TiAl2 [Cmmm, #65], off-stoichiometric with 0.2 at% extra Ti, axes chosen so that a < b | r2SCAN + dilute-defect thermodynamics (remark: this method missed its lab check on diffusion in compounds; a lower path may exist; uses lower magnetic states in which it wasn't relaxed) | effective Ea of diffusion by the divacancy mechanism at 300 °C, a direction, sum of formation and migration energies: 5.01 eV | Ea,eff(Ti_i, ∥a, 300 °C), formation plus migration: 4.71 eV
niobium trialuminide [I4/mmm, #139], tetragonal D0_22, Al excess of 0.2 at.% | r2SCAN + dilute-defect thermodynamics (remark: this method missed its lab check on diffusion in compounds; a lower path may exist) | effective diffusion activation energy parallel to c at 300 °C, divacancy mechanism, including formation and migration terms: 6.03 eV
dinickel silicide [Pnma, #62], Ni-rich by 0.2 at.% | PBEsol + dilute-defect thermodynamics (remark: the same calculation in r2SCAN missed its lab check on diffusion in compounds; a lower path may exist) | total effective activation energy along b for diffusion by vacancy pairs (divacancies) at 300 °C, formation plus migration: 2.72 eV
titanium disilicide [Fddd, #70], 0.2 at.% Ti-rich, lattice parameters ordered a < b < c | r2SCAN + dilute-defect thermodynamics (remark: this method missed its lab check on diffusion in compounds; a lower path may exist) | effective diffusion activation energy parallel to c at 300 °C, divacancy mechanism, including formation and migration terms: 6.90 eV
AlMo3 [Pm-3n, #223], Mo-rich by 0.2 at.% | RPBE + dilute-defect thermodynamics (remark: the same calculation in r2SCAN missed its lab check on diffusion in compounds; a lower path may exist) | effective diffusion activation energy at 300 °C, divacancy mechanism, including formation and migration terms: 6.75 eV
MoAl5 [R-3c, #167], Al-rich by 0.2 at.% | PBEsol + dilute-defect thermodynamics (remark: the same calculation in r2SCAN missed its lab check on diffusion in compounds; a lower path may exist) | in-plane (⟂ c) effective diffusion activation energy at 300 °C, divacancy mechanism, including formation and migration terms: 5.02 eV | effective activation energy for Mo interstitial-mediated diffusion in the basal plane at 300 °C (formation + migration): 7.68 eV
nickel monoaluminide [Pm-3m, #221], Ni-rich by 0.2 at.% | r2SCAN + dilute-defect thermodynamics (remark: this method missed its lab check on diffusion in compounds; a lower path may exist) | effective diffusion activation energy at 300 °C, divacancy mechanism, including formation and migration terms: 3.44 eV | Q_eff (300 °C, Al interstitial, formation + migration): 6.37 eV
AlZr3 [Pm-3m, #221], Al-rich by 0.2 at.% | PBEsol + dilute-defect thermodynamics (remark: the same calculation in r2SCAN missed its lab check on diffusion in compounds; a lower path may exist) | effective diffusion activation energy at 300 °C, divacancy mechanism, including formation and migration terms: 6.40 eV
Al3V [I4/mmm], 0.2 at.% excess Al, D022 structure | RPBE + dilute-defect thermodynamics (remark: the same calculation in r2SCAN missed its lab check on diffusion in compounds; a lower path may exist; uses lower magnetic states in which it wasn't relaxed) | in-plane (⟂ c) effective diffusion activation energy at 300 °C, divacancy mechanism, including formation and migration terms: 3.72 eV
dipalladium silicide [P-62m, #189], Si-rich by 0.2 at.% | PBEsol + dilute-defect thermodynamics (remark: the same calculation in r2SCAN missed its lab check on diffusion in compounds; a lower path may exist; may depend on the cell's size; the crystal distorts easily, so it may depend on the cell) | in-plane (⟂ c) effective diffusion activation energy at 300 °C, divacancy mechanism, including formation and migration terms: 3.90 eV
AlZr [Cmcm, #63], Zr-rich by 0.2 at.% | PBEsol + dilute-defect thermodynamics (remark: the same calculation in r2SCAN missed its lab check on diffusion in compounds; a lower path may exist) | effective Ea of diffusion by the divacancy mechanism at 300 °C, a direction, sum of formation and migration energies: 5.30 eV